Formula  Case  Method  Remark  ²⁹Si isotropic hf coupling (Axx + Ayy + Azz)/3 [MHz]  Anisotropic ²⁹Si hyperfine constant b (A∥ = a + 2b) [MHz]
elemental silicon  magnesium on a lattice site (Mg_{Si}), charge -1, spin 1/2, about C3v symmetry, nucleus: Si with 4 Si at 2.35 to 2.36 Å, 5.77 Å from the atom with the most spin, mean of 3 alike  DD-PBE0 on HSE06 geometries  the isotropic part lacks core polarization  -8.47  -2.09